Calculated properties

Cu2AgSn3Sb3 (R3)
functional: DFT-HSE06
calculated band gap: 0.00 eV

(010) orthorhombic CuHgSI surface (Pna21), 8.3-Å-thick slab
functional: DFT-HSE06
calculated band gap: 2.14 eV

Ti4PdS8 (I-4m2), (110) surface, 9.9 Å film
functional: vdW-DF
calculated band gap: 0.00 eV

Nb5TiC6 (C2/m), (010) surface, 14.1 Å film
functional: DFT-r2SCAN
calculated band gap: 0.00 eV

(110) tetragonal ZrWO4 surface (I41/amd), 5.2-Å-thick slab
functional: DFT-r2SCAN
calculated band gap: 0.00 eV

monoclinic KAsF4 (C2)
functional: B1WC
calculated band gap: 6.17 eV

Sr2LaRh (R3m)
functional: HSE03
calculated band gap: 0.00 eV

(010) orthorhombic Rh5Sn surface (Cmmm), 5.8-Å-thick slab
functional: DFT-HSE06
calculated band gap: 0.00 eV

tetragonal YNi2SiP (I4mm)
functional: vdW-DF-cx
calculated band gap: 0.00 eV

Cu2Al3 (P-3m1), (11-20) surface, 6.1 Å film
functional: HISS
calculated band gap: 0.00 eV

tetragonal GaNbO4 (gallium orthoniobate) (I41md), (110)-oriented surface, 9.3-Å-thick slab
functional: HSEsol
calculated band gap: 4.09 eV

(0001) hexagonal Ga3Bi surface (P63/mmc), 4.6-Å-thick slab
functional: DFT (LDA)
calculated band gap: 0.00 eV